r2SCAN predicts that C4N6 [No. 64] has an electronic dielectric permittivity εel (r2SCAN meta-GGA) of 2.58.
r²SCAN with the gap of HSE06, with independent particles gives ordered In0.5Ga0.5N [No. 26] a maximum refractive index over all polarization directions at a wavelength of 1550 nm of 2.46.